| formula | system | method | remark | result |
|---|---|---|---|---|
| GaAlAs2 (P-4m2) with Be on 12.5% of the Ga sites (1.4×10²¹ cm⁻³) | ordered alloy, periodic array of neutral dopants, at the undoped r2SCAN lattice, no spin-orbit coupling | r²SCAN | the same calculation in HSE06 missed its lab check | ΔEBM (pristine host, rigid-band model, equal hole density) 0.392 eV; rigid-band optical mass of the undoped host at the same hole density 0.510 mₑ; unscreened ħω_p (undoped host, rigid bands, same hole concentration) 1.92 eV |
| ZnTe:P (F-43m, [P] = 1.1×10²¹ cm⁻³, 6.25% of the Te sublattice) | periodically repeated neutral impurity, at the pure host's r2SCAN+rVV10 lattice constants, SOC not included | TASK on r2SCAN geometries | the same calculation in HSE06 missed its lab check | shift of the absorption edge to higher energy 0.402 eV; hole optical effective mass 0.551 mₑ; unscreened plasma frequency 1.67 eV |
| Pmc21 MgZnO2 doped with 2.6×10^21 cm^-3 Cl on O sites (6.25% substitution) | ordered alloy, periodic array of neutral dopants, site beside 2 Mg and 2 Zn, at the undoped r2SCAN lattice, site symmetry m, no spin-orbit coupling | TASK on r2SCAN geometries | the same calculation in HSE06 missed its lab check; another form is close in energy, and other methods may prefer it | band-filling shift of the absorption edge for as many electrons in the rigid bands of the dopant-free host 1.508 eV; rigid-band conductivity effective mass of the pure host at the same free-electron density 0.599 mₑ; unscreened plasma energy Ep for an equal density of conduction electrons in the frozen band structure of the undoped crystal 2.47 eV |
| MgZnO2 (Pmc21) with H on 6.25% of the O sites (2.6×10²¹ cm⁻³) | ordered alloy, periodic array of neutral dopants, site beside 2 Mg and 2 Zn, at the undoped r2SCAN lattice, site symmetry m, no spin-orbit coupling | TASK on r2SCAN geometries | the same calculation in HSE06 missed its lab check; another form is close in energy, and other methods may prefer it | band-filling shift of the absorption edge for as many electrons in the rigid bands of the dopant-free host 1.508 eV; rigid-band conductivity effective mass of the pure host at the same free-electron density 0.599 mₑ; unscreened plasma energy Ep for an equal density of conduction electrons in the frozen band structure of the undoped crystal 2.47 eV |
| ZnSe:Li (F-43m, [Li] = 1.4×10²¹ cm⁻³, 6.25% of the Zn sublattice) | non-SOC calculation, ordered array of neutral impurities, host at its undoped r2SCAN lattice constants | HSE06 on r2SCAN geometries | this method missed its lab check | shift of the absorption edge to higher energy 0.537 eV; hole optical effective mass 0.726 mₑ; unscreened plasma frequency 1.62 eV |
| F-43m GaSb containing 2.7×10²⁰ cm⁻³ of Ge_Ga defects (1.56% of Ga sites) | periodically repeated neutral impurity, at the pure host's r2SCAN+rVV10 lattice constants, SOC not included | LAK on r2SCAN geometries | the same calculation in HSE06 missed its lab check; the sampled k-points may miss some valleys | optical gap widening in a charged cell of the undoped host with as many extra electrons and a uniform positive background 0.384 eV; electron optical mass in the jellium-doped pure host at equal carrier density 0.162 mₑ; bare plasma energy of the jellium-doped host at the same electron density 1.53 eV |
| wz-CdS (P6_3mc) with 1.39% Br substitution on the S sublattice, 2.8×10²⁰ cm⁻³ | periodically repeated neutral impurity, at the pure host's r2SCAN+rVV10 lattice constants, SOC not included | TASK on r2SCAN geometries | the same calculation in HSE06 missed its lab check | band-filling shift of the absorption edge for as many electrons in the rigid bands of the dopant-free host 0.664 eV; rigid-band conductivity effective mass of the pure host at the same free-electron density 0.332 mₑ; unscreened plasma energy Ep for an equal density of conduction electrons in the frozen band structure of the undoped crystal 1.07 eV |
| I-doped In2O3 (Ia-3, 9.5×10²⁰ cm⁻³, 2.08% of O sites substituted) | non-SOC calculation, ordered array of neutral impurities, host at its undoped r2SCAN lattice constants | r²SCAN | the same calculation in HSE06 missed its lab check | band-filling shift of the absorption edge for as many electrons in the rigid bands of the dopant-free host 1.221 eV; rigid-band conductivity effective mass of the pure host at the same free-electron density 0.389 mₑ; unscreened plasma energy Ep for an equal density of conduction electrons in the frozen band structure of the undoped crystal 1.84 eV |
| F-43m InSb containing 9.0×10²⁰ cm⁻³ of Sn_In defects (6.25% of In sites) | periodically repeated neutral impurity, at the pure host's r2SCAN+rVV10 lattice constants, SOC not included | TASK on r2SCAN geometries | the same calculation in HSE06 missed its lab check | band-filling shift of the absorption edge for as many electrons in the rigid bands of the dopant-free host 1.219 eV; rigid-band conductivity effective mass of the pure host at the same free-electron density 0.215 mₑ; unscreened plasma energy Ep for an equal density of conduction electrons in the frozen band structure of the undoped crystal 2.40 eV |
| F-43m CdTe containing 4.5×10²⁰ cm⁻³ of Cl_Te defects (3.12% of Te sites) | periodically repeated neutral impurity, at the pure host's r2SCAN+rVV10 lattice constants, SOC not included | TASK on r2SCAN geometries | the same calculation in HSE06 missed its lab check; the sampled k-points may miss some valleys | optical gap widening in a charged cell of the undoped host with as many extra electrons and a uniform positive background 0.965 eV; electron optical mass in the jellium-doped pure host at equal carrier density 0.394 mₑ; bare plasma energy of the jellium-doped host at the same electron density 1.26 eV |
| Ge:V (Fd-3m, 3.12 at.% substitutional, N_V = 1.4×10²¹ cm⁻³) | neutral dopants in a periodic supercell, undoped r2SCAN lattice parameters, without SOC, CBM taken at L | LAK on r2SCAN geometries | the same calculation in HSE06 missed its lab check | ΔEBM (pristine host, rigid-band model, equal hole density) 0.877 eV; rigid-band optical mass of the undoped host at the same hole density 0.327 mₑ; unscreened ħω_p (undoped host, rigid bands, same hole concentration) 2.40 eV |
| ZnTe:Al (F-43m, [Al] = 1.1×10²¹ cm⁻³, 6.25% of the Zn sublattice) | periodically repeated neutral impurity, at the pure host's r2SCAN+rVV10 lattice constants, SOC not included | LAK on r2SCAN geometries | the same calculation in HSE06 missed its lab check | band-filling shift of the absorption edge for as many electrons in the rigid bands of the dopant-free host 0.635 eV; rigid-band conductivity effective mass of the pure host at the same free-electron density 0.290 mₑ; unscreened plasma energy Ep for an equal density of conduction electrons in the frozen band structure of the undoped crystal 2.30 eV |